Task: estimate the r²SCAN result for an In atom (bonded to 5 O at 2.09 to 2.18 Å) in a-InZnO (In:Zn = 2:1) (defect-free, quenched sample 5) (remark: such values missed their lab check, which had only other elements; a learned potential made the glass).
Answer: ¹¹⁵In C_Q 156 MHz and ηQ 0.81

Q: What does GGA-PBEsol give for Sb_6/(2×1)-O/W(110) (θ_O = 0.5 ML, O at 3-fold hollow sites) (lowest form found, unreacted with the surface) (remark: the same calculation in r2SCAN+rVV10 missed its lab check; a larger cell may hold a lower, longer shape; the flat form isn't level)?
A: The fragmentation energy into adsorbed clusters of 4 and 2 atoms is -0.04 eV.

Q: What does r2SCAN ΔSCF on r2SCAN+rVV10 geometries give for an F atom (bonded to 2 Ga of the surface) of reacted HF (split into F (on Ga) and H (on O)) on bare β-Ga2O3(010) (coverage 0.73 per nm²) (remark: not checked against measurements; the surface is metastable, as it has a lower form; other products may be lower)?
A: The EB(F 1s) − EB(F 1s, F bonded to H in HF gas) is -2.91 eV, the F 1s binding-energy shift excluding final-state relaxation, relative to F bound to H in gaseous HF is 0.70 eV and the final-state component ΔE_final of the F 1s shift from F bonded to H in HF gas is -3.61 eV.

Task: estimate the CCSD(T) with measured sublimation enthalpies result for the reaction Pt(CH3)2(CO)2(g) + chd(g) → Pt(s) + C6H6(g) + 2 CO(g) + 2 CH4(g) (chd: 1,3-cyclohexadiene).
Answer: enthalpy of reaction at 298 K -1.66 eV

Task: estimate the rev-vdW-DF2 result for the N adatom on the mixed Al/Ni-terminated NiAl(110) surface (the most weakly bound atom of an adsorbed layer of 10.0 N atoms/nm² (7 per cell), with the others left on the surface, most stable site) (remark: the layer reconstructs the surface, and other reconstructions may be lower; metastable, as a structure with a displaced host atom lies over 1 eV lower).
Answer: magnitude of the largest host-atom displacement from all N in the simulation cell 2.20 Å and host deformation energy E_def (per cell, all N atoms combined) 6.30 eV

Q: What does r2SCAN+rVV10 give for the band of the bend of OH bonded to Si (mixed with the Si-O stretch of OH bonded to Si; motion of the slab's own bonds; the higher in wavenumber of 2 such; one mode per cell) at the reacting site before the step O-MoCl4* + BEt3 → O-MoEtCl3* + BEt2Cl (earlier: MoCl5 binds at O-H and loses Cl as HCl) on hydroxylated α-cristobalite SiO2(101) (single silanols, 4.9 OH/nm²) (1.6 nm² cell) (remark: not checked against measurements)?
A: The per-cell infrared absorption intensity for light polarized normal to the surface is 0.8 km/mol.

Task: estimate the PBEsol ΔSCF on r2SCAN geometries result for a defect pair of a C dopant on an Al site and a Ca dopant on an Al site in corundum (aluminium oxide) (charge 0, atom: O with 1 C at 1.25 Å, 1 Al at 2.13 Å and 1 Ca at 2.14 Å, 1.3 Å from the defect) (remark: such values missed their lab check).
Answer: ΔEB(O 1s) relative to the perfect crystal 1.90 eV

Task: estimate the r2SCAN+rVV10 result for an α-In2Se3-type GaInTe3 monolayer ordered Te-Ga-Te-In-Te upward (the polar form is the one with its fourfold metal below, lowest form kept from a search in a 1×1 cell, on the polar form's lattice, space group P3m1) (remark: not checked against measurements; the gap closes away from the polar form, so it's sensitive to the k-mesh; only roughly relaxed, and may have returned to the polar or another known form).
Answer: energy relative to the polar phase 11.00 meV per 5-atom cell

Task: estimate the r²SCAN result for TaN (WC-type), defect-free bulk (pulled normal to (0001) at 0 K with the lateral lattice held and no shear, in its smallest cell, which allows no slip, tension positive).
Answer: normal stress under 33.75% tensile strain 115.0 GPa, normal stress under 34.5% tensile strain 114.7 GPa, normal stress under 36% tensile strain 113.8 GPa, normal stress under 39% tensile strain 110.3 GPa and normal stress under 42% tensile strain 105.5 GPa

Q: What does r²SCAN give for interstitial-type O defect near the boundary of non-crystalline Al2O3 on non-crystalline In3GaZn2O8 (2.8 Å into the amorphous In3GaZn2O8 from interface 1, bonded to 1 In + 1 O + 1 Zn at charge +2, bonded to 1 Al + 2 In + 1 Zn at charge -2) (remark: one site in one model; the glass itself may hold the carrier; not converged with the cell's size; its depth differs with its charge; the same calculation in HSE06 missed its lab check)?
A: The (0/-2) charge transition level above the a-In3GaZn2O8 VBM is 0.60 eV.

Task: estimate the HSE06+D3(BJ) result for an O vacancy near the interface of a-HfO2 on ML WSe2 (4.6 Å into the amorphous HfO2 from interface 1, at a site bonded to 4 Hf) (remark: one site in one model; a metastable level; this method missed its lab check).
Answer: defect level (+1/0) above the valence band edge of monolayer WSe2 1.55 eV, (+1/0) charge transition level relative to the monolayer WSe2 CBM, measured downward 0.20 eV, (+1/0) charge transition level above the a-HfO2 VBM 3.89 eV and Ec − E(+1/0), amorphous HfO2 1.66 eV

Task: estimate the rev-vdW-DF2 result for the reaction AlH(Me-amd)* → AlH* + Me-amd* on Al/Cu-terminated θ-CuAl2(101) (Me-amd: N,N'-dimethylacetamidinate) (remark: this method missed its lab check).
Answer: intrinsic activation energy of the surface step, from the adsorbed reactant 0.78 eV

Q: What does RPBE on rescaled r2SCAN geometries give for one Cl atom captured by the Si monovacancy in trimolybdenum silicide (Pm-3n, No. 223) (remark: not checked against measurements)?
A: The base-10 logarithm of the number of vacancies per host atom needed to bind half of the chlorine atoms at 100 °C is -80.8, the base-10 logarithm of the number of vacancies per host atom needed to bind half of the chlorine atoms at 400 °C is -45.5 and the base-10 logarithm of the number of vacancies per host atom needed to bind half of the chlorine atoms at 800 °C is -29.1.

Q: What does RPBE//rev-vdW-DF2 give for the reaction SiH4* + Br* → SiH3* + HBr* on Si-terminated NbSi2(10-12) precovered with 6.5 Br per nm² (1.53 nm² cell) (remark: the barrier may be too high, as the path starts above the reactants' lowest state; the surface itself rearranges; the layer rearranges into a higher form than its reference, and a lower one may exist; it binds differently on the clean surface; the clean surface's value is doubtful)?
A: The coverage-induced shift of the transition-state energy from its clean-surface value, both relative to the gas phase is 2.31 eV.

Task: estimate the r2SCAN+rVV10//rev-vdW-DF2 result for the reaction TiCpCl3* → TiCl3* + (Cp)* on Al-terminated γ-TiAl(110) precovered with 7.3 Cl per nm² (1.37 nm² cell) (remark: the same calculation in rev-vdW-DF2 missed its lab check on clean surfaces' barriers; the surface itself rearranges; the energy of spin polarization is rev-vdW-DF2's; the program warned about an electronic state; counts from the reactant's rearranged layer; the search may have missed a lower arrangement of the layer; may include a further rebuilding of the surface; the layer is metastable; a lower path may have been missed; only an estimate, as no saddle converged; the slab's lower magnetic state isn't used).
Answer: apparent activation barrier, referenced to the gas-phase reactant 1.45 eV

Q: What does r2SCAN ΔSCF on r2SCAN+rVV10 geometries give for an N atom (in C11H24N3Zr; bonded to H, 2 C and Zr) of reacted ZrCp(NMe2)3 (turned into C11H24N3Zr (with H from the slab, on O)) on Si0.5Ge0.5(100), with OH on each dimer's Si and H on its Ge, on alternate sides of the row (coverage 0.82 per nm²) (remark: not checked against measurements; one random arrangement of the alloy; other products may be lower)?
A: The shift in N 1s binding energy from N bonded to 2 C and Zr in gas-phase ZrCp(NMe2)3 (mean over 3 atoms) is 1.66 eV, the initial-state part of the N 1s shift (relative to N bonded to 2 C and Zr in gaseous ZrCp(NMe2)3, a mean over 3 such atoms) is 2.13 eV and the final-state (screening) part of the N 1s shift (relative to N bonded to 2 C and Zr in gaseous ZrCp(NMe2)3, a mean over 3 such atoms) is -0.47 eV.

Q: What does r2SCAN+rVV10 on r2SCAN geometries give for cleavage fracture on a (0001) plane decorated with Ge_Ru substitutional defects in ruthenium metal (P63/mmc, No. 194) (3.95 Ge per nm² or 1 per 4 primitive cells of the plane, neutral cell, cut between atomic planes 2.13 Å apart) (remark: the same calculation in r2SCAN missed its lab check; r2SCAN probably overstates the clean faces' magnetism)?
A: The relaxed ΔW_sep per Ge atom (bulk-to-surface E_seg, negative if embrittling) is -1.57 eV and the relative change in relaxed W_sep vs. the pure crystal is -15.2 %.

Task: estimate the transition-state theory on r2SCAN+rVV10 result for the reaction O-H* + TiCl4 → O-TiCl3* + HCl (first ligand exchange) on GaAs(110) with OH on every surface Ga and H on every surface As, one per atom (1.35 nm² cell) (remark: this method missed its lab check on barriers; a lower path may exist).
Answer: common logarithm of the rate constant in s⁻¹ for the adsorbed reactant to cross the barrier at 100 °C 6.5, common logarithm of the rate constant in s⁻¹ for the adsorbed reactant to cross the barrier at 200 °C 7.9, common logarithm of the rate constant in s⁻¹ for the adsorbed reactant to cross the barrier at 300 °C 8.8 and common logarithm of the rate constant in s⁻¹ for the adsorbed reactant to cross the barrier at 400 °C 9.5

Q: What does harmonic transition-state theory on rev-vdW-DF2 give for the reaction NiCp(NO)* → Ni(NO)* + (Cp)* on Ni/Si-terminated NiSi(010) (axes b < a < c) (remark: this method missed its lab check on barriers; no saddle, and the path may rise further)?
A: The log₁₀ of the forward rate constant kf (s⁻¹) at 200 °C is 4.6, the log₁₀ of the forward rate constant kf (s⁻¹) at 300 °C is 6.1, the log₁₀ of the forward rate constant kf (s⁻¹) at 400 °C is 7.1, the log10 of the backward rate constant in site⁻¹ s⁻¹ at 300 °C and unit coverages is 3.3 and the log10 of the reactive sticking probability at 300 °C is 0.0.

Task: estimate the r2SCAN ΔSCF on r2SCAN+rVV10 geometries result for a C atom (bonded to O and 2 C; one of 2 alike) of intact adsorbed acetylacetone (enol) on aminated m-HfO2(001) surface with bridging NH2 and bridging OH coverages of 3.8 and 3.8 nm⁻², respectively (coverage 0.95 per nm²) (remark: its lab check passed, but had no case like this; the surface is metastable, as it has a lower form; at best metastable, as a reacted form is lower; less sure, as electrons probably drifted into a level that the hole pulls down).
Answer: C 1s binding energy (referenced to the vacuum level of the adsorbate-free surface, calibrated to one measured line) 292.31 eV

Q: What does LAK on r2SCAN geometries give for an H on metal at an O vacancy holding two H (charge +2) in amorphous InGaZnO4 (cooled at 3 K/ps) (remark: such values missed their lab check, which had only other elements; a learned potential made the glass; some sites include a lasting rearrangement of the glass)?
A: The mean magnitude of the ²H quadrupolar coupling constant C_Q over 8 sites is 0.061 MHz, the minimum magnitude of the ²H quadrupolar coupling constant C_Q over 8 sites is 0.030 MHz, the maximum magnitude of the ²H quadrupolar coupling constant C_Q over 8 sites is 0.081 MHz and the standard deviation (1σ) of the magnitude of the ²H quadrupolar coupling constant C_Q over 8 sites is 0.016 MHz.

Task: estimate the result of a mean-field microkinetic model on optB88-vdW//rev-vdW-DF2 (worse than guessing on published processes) for thermal ALD of Co on Co(0001) from Co(tmeda)Cl2, then H2O2 (doses: 10 Pa for 2 s then 100 Pa for 10 s, with 5 s purges, tmeda: tetramethylethylenediamine) (remark: this model missed its lab check; the model has no sink for the precursor's carbon, so any that stays limits growth; no growth of Co, with solid Co3O4 favoured; that may be false, as this functional puts deposition too far uphill).
Answer: net areal density of Co atoms added per cycle at 100 °C 0.00 atoms/nm², net areal density of Co atoms added per cycle at 200 °C 0.00 atoms/nm², net areal density of Co atoms added per cycle at 300 °C 0.00 atoms/nm² and net areal density of Co atoms added per cycle at 400 °C 0.00 atoms/nm²

Q: What does optB86b-vdW on r2SCAN geometries give for a vanadium dopant on a Ti site in titanium trialuminide (I4/mmm, No. 139) (remark: not checked against measurements)?
A: The solution energy of V relative to bulk V and bulk Ti is 0.53 eV.

Q: What does rev-vdW-DF2//r2SCAN+rVV10 give for the etch step (*F)(*S)(*SH)ZnF → the surface without it + ZnF2(g) (ZnF2 leaving; once the site has reacted with 2 HF) on bare zinc-blende ZnS(110) (1.22 nm² cell) (remark: not checked against measurements)?
A: The ΔE_rxn including desorption of the products is 1.23 eV.

Q: What does HSE06 on r2SCAN geometries give for an O atom (bonded to 3 In and 2 Zn; to 3 In and 1 Zn without the defect; 3.66 Å from the defect) at interstitial H (charge +1; as a hydroxyl; nearest metals Zn at 2.5 Å, Zn at 2.5 Å, Zn at 2.5 Å, In at 2.7 Å and In at 2.8 Å) in a-InZnO (In:Zn = 1:1) (remark: such values missed their lab check; a learned potential made the glass; includes a lasting rearrangement of the glass)?
A: The ¹⁷O quadrupolar coupling constant C_Q is 2.65 MHz.

Q: What does DLPNO-CCSD(T)/CBS//B3LYP-D4 plus ωB97M-V/SMD solvation give for the aqueous oxidation of the Si-H bond of SiH(NH2)2-H (a cluster model of hydrogen-rich nitride or polysilazane) by HO2⁻ (3 further explicit waters, etchant at 1 mol/L, multistep oxidation) (remark: this method missed its lab check; the change with temperature is unreliable; probably overstates the barrier, as another protonated group would leave first)?
A: The log10 k (Eyring, per bond, k in s⁻¹, 80 °C, 1 M etchant) is 1.4.

Q: What does rev-vdW-DF2 give for H2 adsorbate on RuSi(110) in the CsCl structure, terminated by both Ru and Si, carrying 8.2 preadsorbed Cl per nm² (0.97 nm² cell) (remark: the layer rearranges into a higher form than its reference, and a lower one may exist; the layer has a lower arrangement that the search missed; the search may have missed a lower arrangement of the layer)?
A: The net atoms-in-molecules (AIM) charge of the adsorbate is 0.06 e, the work function change upon adsorption, ΔΦ is -0.08 eV and the top harmonic vibrational frequency of the adsorbed species is 2886 cm⁻¹.

Q: What does HSE give for As on B's site in cubic BAs (F-43m) (net spin 0 μB at charge +2 and 1 μB at charge +1) (remark: such energies were too low in their lab check)?
A: The vertical photoluminescence energy for electron capture at charge +2 is 0.92 eV, the optical ionization energy (vertical) for electron detrapping from charge +1 is 1.06 eV, the vertical luminescence energy for valence-band hole capture, initial defect charge +1 is 0.76 eV and the vertical photoionisation energy for hole release from charge state +2 is 0.91 eV.

Q: What does r2SCAN + one-dimensional multiphonon theory with HSE06 coupling give for Ge on Mg's site in MgO (Fm-3m) (net spin 1 μB at charge +1 and 0 μB at charge 0) (remark: one charge is never the lowest (negative U); other routes probably dominate; such values missed their lab check badly, and real capture can be far faster)?
A: The σp(T = 300 K) for direct multiphonon capture of a hole at a defect of charge 0 is 4.2e-22 cm².

Q: What does r²SCAN give for HfO2:Ce (Pca2₁, Ce on 6.25% of cation sites) (clamped to the polar phase's (001) plane at +3% biaxial strain, in its own lowest orientation, one quasi-random Hf30Ce2O64 cell) (remark: not checked against measurements)?
A: The ΔE relative to the polar Pca2_1 film is -23.5 meV per formula unit.

Q: What does r2SCAN on HSE06 geometries give for a defect pair of a Be dopant on an Al site and a Ge dopant on an Al site in aluminium nitride (charge +1, spin 1/2, about C1 symmetry, nucleus: Ge with 4 N at 1.87 to 1.88 Å, part of the defect, 3.75 Å from the atom with the most spin) (remark: the isotropic part lacks core polarization)?
A: The isotropic ⁷³Ge hyperfine constant is 0.65 MHz and the b(⁷³Ge) (hyperfine tensor with A∥ = a + 2b) is -0.06 MHz.

Q: What does PBEsol on HSE06 geometries give for a defect pair of a Fe dopant on a Ga site and an In dopant on a Ga site in gallium(III) nitride (charge 0, spin 5/2, about Cs symmetry, nucleus: N with 2 Ga at 1.93 Å, 1 Fe at 1.95 Å and 1 In at 2.10 Å, 1.95 Å from the atom with the most spin)?
A: The ¹⁴N isotropic hyperfine coupling constant is 5.37 MHz, the dipolar hyperfine coupling T of ¹⁴N (A∥ = A_iso + 2T) is 0.84 MHz, the ¹⁴N nuclear quadrupole coupling constant is -0.66 MHz and the Voronoi atomic spin population ρ is 0.215 electrons.